First-principles data

crystal; symmetry; case; method; remark; result
BaAg₄Cd; P6̄m2; spin-orbit: if heavy; phonons alone in r2SCAN, at 300 K; -; "phonon-limited resistivity at 300 K 14.03 μΩ cm; mean free path of electrons at 300 K in r2SCAN, with any correction for spin-orbit coupling 11.0 nm"
MgZrFe₄; F4̄3m; -; phonons alone in PBEsol, with the spins held in order, at 300 K; relaxed again to a volume 9% smaller than its try's; "phonon-limited resistivity at 300 K 22.03 μΩ cm; phonon-limited mean free path of electrons at 300 K 7.0 nm"